DFT results

At the r²SCAN+rVV10 level, C6H9BrN4O (P-1, #2) shows an E(VB) − E(VB−1) of 0.39 eV.